With HSE06, we obtain for TiMoC (R-3m) a V/N of 12.5 Å3/atom. Calculations on ZrS2 (P63mc) (+3% uniaxial strain along [11-20]) with HISS yield a theoretical band gap of 2.29 eV. Measurements on ZrS2 (P-3m1) find a band gap of 1.68 eV (n-type). Calculations on RbCrF₆ (R-3) (biaxially strained by -3.6% in the (0001) plane) with optPBE-vdW yield a V/N of 14.4 Å3/atom. Calculations on InAl₂B₂N₅ (Imm2) ([001] axis strained by +3%, remaining dimensions unchanged) with SOGGA11 yield an E(ε) − E(0) of 10.77 meV per atom and a uniaxial stress (tension positive) of 12.77 GPa. With rVV10, we obtain for TlGaSSe (C2/m) a lowest q = 0 optical phonon frequency ν_opt (minus sign if imaginary) of 30.24 cm-1. With MACE-MPA-0 (machine-learned potential), we obtain for Sc₄TiN₄ (I4/m) an elastic stiffness c44 of 116.9 GPa, a Hill-averaged Poisson ratio of 0.198, a longitudinal wave velocity of the polycrystalline aggregate of 8.605 km/s, a vt (polycrystal) of 5.279 km/s and a ΘD (elastic) of 747.7 K. With r2SCAN+SOC, we obtain for In4Co4BiSb3 (P-43m) (+2% uniaxial strain along [110], other dimensions held) a DOS near EF (about ±0.4 eV) of 0.766 states/eV per atom, an E(ε) − E(0) of 3.486 meV per atom and a uniaxial stress (tension positive) of 2.748 GPa. With r2SCAN0+SOC, we obtain for NaHg₂GaS₄ (I-42m) (in the AgHg₂GaS₄ lattice) a theoretical Eg (direct) of 2.821 eV. With LDA, we obtain for YNiHgSn₂ (I-4m2) a theoretical band gap of 0.00 eV. With MACE-MPA-0 (machine-learned potential), we obtain for TiNiCo₄ (F-43m) a V/N of 12.0 Å3/atom. Calculations on ZnHfO₃ (R3c) ([1-100] axis strained by +1.5%, remaining dimensions unchanged) with r2SCAN (remark: without LO-TO splitting) yield a highest phonon wavenumber at q = 0 (without LO–TO splitting) of 746 cm-1. With SCAN0, we obtain for YSeO₃F (P2₁/m) (under uniaxial strain of +1.5% in the [100] direction) a theoretical Eg (direct) of 6.513 eV. Calculations on Mg₃Ga₂O₆ (R3m) (under biaxial strain of -2.4% in the (0001) plane, other dimensions fixed) with HSE06 yield a theoretical Eg (direct) of 4.830 eV. Calculations on Mg₆ZnO₇ (R-3m) with PET-OMat-S (machine-learned potential) yield an elastic stiffness c44 of 87.25 GPa, a Hill-averaged Poisson ratio of 0.229, a longitudinal wave velocity of the polycrystalline aggregate of 8.577 km/s, a vt (polycrystal) of 5.084 km/s and a ΘD (elastic) of 785.4 K. Calculations on D022 TaNi3 (I4/mmm) (-3.6% biaxial strain in the (001) plane, other dimensions held) with HSE06 (remark: without LO-TO splitting) yield a highest phonon wavenumber at q = 0 (without LO–TO splitting) of 307 cm-1. Calculations on Cs₂RbPF₆ (Fm-3m) (in the Cs₂RbAsF₆ lattice) with HSE12s+SOC (remark: without LO-TO splitting) yield a highest phonon wavenumber at q = 0 (without LO–TO splitting) of 475 cm-1.